SrAgBiSe$_{3}$ [P2$_{1}$/m] by r2SCAN → effective mass of electrons 0.28 m_e
MoSSe [R3m], sheet, 4 layers by r2SCAN+D3(BJ)+SOC (remark: doubtful: the result may have an error that comes from the set-up or the analysis) → effective mass of electrons 0.46 m_e